Computed values

Within r2SCAN+rVV10, amorphous B48N39C8H5 at 3.013 g/cm³ (remark: a learned potential made the glass; the glass is under strong stress; this method failed its lab check; its conductivities tend to be low) is found to have a Allen-Feldman thermal conductivity (100 K) of 0.454 W/(m K), a Allen-Feldman thermal conductivity (150 K) of 0.890 W/(m K), a Allen-Feldman thermal conductivity (200 K) of 1.34 W/(m K), a Allen-Feldman thermal conductivity (250 K) of 1.76 W/(m K), a Allen-Feldman thermal conductivity (400 K) of 2.64 W/(m K) and a Allen-Feldman thermal conductivity (500 K) of 2.98 W/(m K).
amorphous Nb47Ti47Si6 oxide was studied in r2SCAN+rVV10 (remark: a learned potential made the glass), where its harmonic heat capacity (100 K) equals 0.220 J/(g K), its harmonic heat capacity (150 K) equals 0.342 J/(g K), its harmonic heat capacity (200 K) equals 0.438 J/(g K), its harmonic heat capacity (250 K) equals 0.511 J/(g K), its harmonic heat capacity (300 K) equals 0.565 J/(g K) and its harmonic heat capacity (400 K) equals 0.638 J/(g K).
Within r2SCAN+rVV10, amorphous In65W18Ge11Si6 oxide (remark: a learned potential made the glass) is found to have an electronic dielectric constant of 3.90 and a static dielectric constant of 14.5.
amorphous Sb29Ge9Te62 was studied in r2SCAN with HSE06's shift (remark: a learned potential made the glass; this method failed a lab check: Tauc gap, between like materials), where its theoretical Tauc gap equals 0.625 eV.
Within r2SCAN+rVV10, amorphous Ge25Se38Te37 (remark: a learned potential made the glass) is found to have a static dielectric constant of 15.5.
Within r2SCAN+rVV10, AlSiOxNy glass (Al:Si = 56:44, O:N = 71:29) (remark: a learned potential made the glass; this method failed its lab check; its conductivities tend to be low) is found to have a Allen-Feldman thermal conductivity (100 K) of 0.503 W/(m K), a Allen-Feldman thermal conductivity (150 K) of 0.783 W/(m K), a Allen-Feldman thermal conductivity (200 K) of 0.995 W/(m K), a Allen-Feldman thermal conductivity (250 K) of 1.15 W/(m K), a Allen-Feldman thermal conductivity (400 K) of 1.42 W/(m K) and a Allen-Feldman thermal conductivity (500 K) of 1.51 W/(m K).
Within DFT-r2SCAN, non-crystalline Ni₀.₆₇Si₀.₃₃ (remark: a learned potential made the glass) is found to have a Kubo-Greenwood resistivity at 300 K of 137 μΩ cm.
amorphous Sn49Zn26Al18In7 oxide was studied in r2SCAN+rVV10 (remark: a learned potential made the glass; this method failed its lab check; its conductivities tend to be low), where its Allen-Feldman thermal conductivity (600 K) equals 0.931 W/(m K).
Within DFT-HSE06, a Cu interstitial in O₀.₆₂₅Al₀.₂₅Hf₀.₁₂₅ glass (remark: this method missed its lab check; a learned potential made the glass; only 3 of 6 sites gave a value) is found to have a standard deviation over sites of the vertical level above valence band (charge +3 to +2) of 0.35 eV.
SiYLaOxNy glass (Si:Y:La = 44:42:14, O:N = 64:36) was studied in a learned potential, where its density equals 4.505 g/cm³, its number density equals 72.934 atoms/nm³ and its mean coordination of the cations equals 5.485.
Within DFT-r2SCAN, Zr₀.₆₉W₀.₂₁Ta₀.₁O₂.₂₆ glass (remark: a learned potential made the glass) is found to have a static dielectric constant of 22.598.
Within r2SCAN+rVV10, In₀.₀₉Se₀.₉₁ glass (remark: a learned potential made the glass; its conductivities tend to be high) is found to have a Cahill-Pohl minimum thermal conductivity at 300 K of 0.24 W/(m K), a Cahill-Pohl minimum thermal conductivity at high temperature of 0.24 W/(m K), a longitudinal speed of sound of 2.08 km/s and a transverse speed of sound of 1.10 km/s.
Within r2SCAN+rVV10, Al₀.₇₈P₀.₂₂O₁.₇₂ glass (remark: a learned potential made the glass) is found to have an electronic dielectric constant of 2.59 and a static dielectric constant of 6.60.
Within r2SCAN+rVV10, Sn₀.₇₂In₀.₂₈O₁.₈₆ glass (remark: a learned potential made the glass) is found to have a harmonic heat capacity (100 K) of 0.156 J/(g K), a harmonic heat capacity (150 K) of 0.232 J/(g K), a harmonic heat capacity (200 K) of 0.292 J/(g K), a harmonic heat capacity (250 K) of 0.336 J/(g K), a harmonic heat capacity (300 K) of 0.369 J/(g K) and a harmonic heat capacity (400 K) of 0.410 J/(g K).
SiBAlOxNy glass (Si:B:Al = 71:20:9, O:N = 80:20) was studied in r2SCAN+rVV10 (remark: a learned potential made the glass), where its mean Born charge (Al) equals 2.70 e, its mean Born charge (B) equals 2.05 e, its mean Born charge (N) equals -1.95 e, its mean Born charge (O) equals -1.67 e and its mean Born charge (Si) equals 3.19 e.
Within r2SCAN+rVV10, Ge₀.₀₇As₀.₃₁Se₀.₆₂ glass (remark: a learned potential made the glass) is found to have an electronic dielectric constant of 7.53 and a static dielectric constant of 10.6.